Computed values

Cl₆Li₂Ti (#162) by r2SCAN+rVV10 => net spin moment 0.0 μB/atom
TaNiH3 (Cmcm) by r²SCAN => net spin moment 0.0 μB/atom
rock-salt barium oxide (#225) by r²SCAN => net spin moment 0.0 μB/atom
Li3Al2Nb3O12 (R3) by DFT-LDA => net spin moment 0.0 μB/atom
CaF₆Ge (#148) by r²SCAN => net spin moment 0.0 μB/atom
LaO3H3 (C2/m) by HSE => net spin moment 0.0 μB/atom
AlVBPO8 (P1) by r²SCAN => net spin moment 0.0 μB/atom
BaLi₂Pt₂ (#123) by r²SCAN => net spin moment 0.0 μB/atom
CsRbCl2F2 (I4mm) by r²SCAN => net spin moment 0.0 μB/atom
Cu₅Pd₁₀Pt₁₂ (#216) by GGA-PBEsol => net spin moment 0.0 μB/atom
O₆OsRe (#225) by r²SCAN => net spin moment 0.0 μB/atom
O₃PbSr₂ (#44) by r2SCAN+rVV10 => net spin moment 0.0 μB/atom
BaMn₂P₂ (#139) by r²SCAN => net spin moment 0.0 μB/atom
TiNbC (R3m) by r²SCAN => net spin moment 0.0 μB/atom
Ba₂Se₃Zn (#36) by r2SCAN+rVV10 => net spin moment 0.0 μB/atom
LuNa₂O₄Sc (#10) by HSE => net spin moment 0.0 μB/atom